Calculated properties

With MS-B86bl, we obtain for monoclinic Sc2GaCu3O6 in C2/m, monoclinic a mixing energy relative to ScCuO2 and GaCuO2 in the R-3m structure of 26.27 meV atom⁻¹.